First-principles data

Compound & Symmetry & Case & Functional & Work function [eV] \\
\hline
Ba2 In6 Sn1 & P-3m1 & (10-10) surface, 11.7 Å slab & hybrid DFT (HSE06) & 2.96 \\
Ru1 V1 W1 & P4/nmm & (100) surface, 7.6 Å slab & DFT (PBEsol) & 4.07 \\
Mg5 Sc3 & I4/mmm & (100) surface, 12.6 Å slab & DFT (r2SCAN) & 3.77 \\
Al5 Ni2 Ti1 & I4/mmm & (100) surface, 7.8 Å slab & hybrid DFT (HSE06) & 4.54 \\